Computed values

At the SG4 level, a neutral aluminum vacancy (next to 8 Al and 4 Mo) in Al₄MoTi (space group I4̄m2) (48-site supercell, all Δμ = 0 relative to the elemental phases) (remark: doubtful: it includes the strain energy of another functional's geometry) shows a formation energy of 1.61 eV.